Hf4ZrS10 in C2/m, +1.5% shear strain between [010] and [001] by B3PW91 => computed band-gap energy 2.13 eV
Ti5Cu6Al in Immm, +1.6% biaxial strain in the (010) plane, other dimensions held by HSE06 => computed band-gap energy 0.00 eV
Zr2PtSi2 in Immm by HSE06 => computed band-gap energy 0.00 eV
W$_3$HfC$_2$N$_2$ in R$\bar{3}$m, in the HfTi$_3$C$_2$N$_2$ lattice by HISS => computed band-gap energy 0.00 eV
Al$_2$Ga$_4$PSb$_5$ in P3m1, uniaxially strained by +2.25% along [1$\bar{1}$00], zero transverse strain by vdW-DF2 => computed band-gap energy 0.00 eV
C$_{22}$H$_{14}$N$_2$O$_2$S in C2/c, (100) plane strained biaxially by +1.6%, remaining dimensions unchanged by HSE06+D3(BJ) => computed band-gap energy 2.47 eV
InGaP2 in P3m1, -3% biaxial strain in the (0001) plane by PBEsol+D3(BJ) => computed band-gap energy 0.76 eV [expt.: unstrained Ga0.5In0.5P (alloy, F-43m): band gap = 1.85 eV (direct)]
Zn$_5$Hg$_2$S$_7$ in I$\bar{4}$m2 by HSE12s+SOC => computed band-gap energy 1.84 eV
CaV2O6 in P-31m by HSE06 => computed band-gap energy 3.07 eV
CaCdZnSe3 in Imm2 by HSE06 => computed band-gap energy 2.31 eV
PbSe in Pm-3m by MS-B86bl => computed band-gap energy 0.00 eV [expt.: PbSe (phase not stated): band gap = 0.27 eV (300 K, direct, at L point)]
InGaAl2N3P in Cm by TPSSh => computed band-gap energy 0.53 eV
CaC2 in P42/mnm by HSE12s => computed band-gap energy 3.32 eV
xenon in Im$\bar{3}$m, at a pressure of 0.5 GPa by QSGW => computed band-gap energy 10.08 eV [expt.: Xe (fcc, Fm-3m) at ambient pressure: band gap = 9.3 eV]
RhIr$_2$Te$_8$ in P$\bar{1}$ by HSE06 => computed band-gap energy 0.00 eV
TiSc$_2$O in P6$_3$/mmc by HSE06 => computed band-gap energy 0.00 eV